First-principles data

HSE06 gives ordered ZnI₁.₅Cl₀.₅ (C2) a calculated band-gap energy of 4.2 eV.